Computed values

At the PET-OMat-S (machine-learned potential) level, YBiTe (#129) shows an E_f of -1.0 eV per atom.